Computed values

With r2SCAN+rVV10, we obtain for a Ca$_{2}$Pd$_{3}$(10$\bar{1}$7) slab (space group R$\bar{3}$m) a workfunction of 2.83 eV.
With r2SCAN+rVV10, we obtain for a CaCu5-type Pt$_{5}$Sr(11$\bar{2}$0) slab a workfunction of 4.50 eV.
Calculations on the (100) surface of V5Si3 (space group I4/mcm) with DFT-r2SCAN yield a workfunction of 3.56 eV.
With DFT-r2SCAN, we obtain for a Cd$_{2}$Zn(310) slab (space group Fm$\bar{3}$m) a workfunction of 4.07 eV.
Calculations on an Ir$_{3}$Ti$_{5}$(104) slab (space group P4/mmm) with DFT-r2SCAN yield a workfunction of 4.48 eV.
Calculations on a Fe$_{3}$Sc$_{2}$Si(11$\bar{2}$2) slab (space group P6$_{3}$/mmc) with DFT-r2SCAN yield a workfunction of 3.69 eV.
With DFT-r2SCAN, we obtain for a Cu$_{4}$Sr$_{3}$Zn$_{4}$(411) slab (space group Immm) a workfunction of 3.04 eV.
Calculations on a BaCdGa$_{3}$(100) slab (space group I$\bar{4}$m2) with DFT-r2SCAN yield a workfunction of 3.50 eV.
With DFT-r2SCAN, we obtain for the (401) surface of Y6Pt2C (space group C2/m) a workfunction of 3.16 eV.
With DFT-r2SCAN, we obtain for a GeS$_{4}$Sc$_{5}$(310) slab (space group I4/m) a workfunction of 3.08 eV.
Calculations on an Al$_{16}$Pt$_{3}$Sc$_{4}$(111) slab (space group P4/mmm) with DFT-r2SCAN yield a workfunction of 4.14 eV.
With DFT-r2SCAN, we obtain for a Ge$_{3}$Mn$_{5}$(11$\bar{2}$2) slab (space group P6$_{3}$/mcm) a workfunction of 4.27 eV.
Calculations on an Al$_{5}$Ti$_{4}$(301) slab (space group I4/mmm) with DFT-r2SCAN yield a workfunction of 4.48 eV.
With DFT-r2SCAN, we obtain for a Nb$_{6}$Si$_{5}$(121) slab (space group Ibam) a workfunction of 4.01 eV.
With DFT-r2SCAN, we obtain for a Li$_{4}$PtSr(201) slab (space group Pmma) a workfunction of 2.81 eV.
With DFT-r2SCAN, we obtain for a GaLiZn$_{3}$(001) slab (space group Cmcm) a workfunction of 3.64 eV.
With DFT-r2SCAN, we obtain for a Co$_{3}$SiTa$_{2}$(21$\bar{3}$0) slab (space group P6$_{3}$/mmc) a workfunction of 4.28 eV.
With DFT-r2SCAN, we obtain for the (101) surface of MnGe2 (space group I4/mcm) a workfunction of 4.42 eV.
With DFT-r2SCAN, we obtain for an Ag$_{4}$Ge$_{2}$Sr(150) slab (space group Cmmm) a workfunction of 3.80 eV.
Calculations on a NiSn$_{2}$Sr(110) slab (space group Cmcm) (NM calculation) with r2SCAN+rVV10 yield a workfunction of 3.12 eV.
Calculations on a ScTbTe(111) slab (space group P4/nmm) with r2SCAN+rVV10 yield a workfunction of 3.08 eV.
Calculations on a Hf$_{3}$Se$_{2}$(001) slab (space group I4/mmm) with r2SCAN+D4 yield a workfunction of 3.93 eV.
With DFT-r2SCAN, we obtain for a B$_{3}$MoY(11$\bar{2}$) slab (space group P2$_{1}$/m) a workfunction of 3.60 eV.
With DFT-r2SCAN, we obtain for an AlO$_{4}$Pt(010) slab (space group Cmmm) a workfunction of 7.26 eV.
Calculations on a CaCu5-type Cu$_{5}$Sr(30$\bar{3}$1) slab with DFT-r2SCAN yield a workfunction of 3.42 eV.
Calculations on the (221) surface of Pt2ZnGa (space group Fm-3m) with r2SCAN+rVV10 yield a workfunction of 4.80 eV.
With DFT-r2SCAN, we obtain for a N$_{4}$Sc$_{5}$Zr(11$\bar{2}$) slab (space group C2/m) a workfunction of 2.60 eV.
Calculations on a BiIn$_{3}$Te$_{2}$(01$\bar{1}$3) slab (space group P$\bar{3}$m1) with r2SCAN+rVV10 yield a workfunction of 4.27 eV.
With DFT-r2SCAN, we obtain for the (301) surface of Ca2PbGe2 (space group P4/mbm) a workfunction of 3.50 eV.
With DFT-r2SCAN, we obtain for the (131) surface of Sc6N5 (space group C2/m) a workfunction of 2.50 eV.
With DFT-r2SCAN, we obtain for an Al$_{2}$Ca$_{6}$O(31$\bar{1}$) slab (space group C2/m) a workfunction of 2.36 eV.
With DFT-r2SCAN, we obtain for the (21-30) surface of Ta2V3Si (space group P63/mmc) a workfunction of 3.94 eV.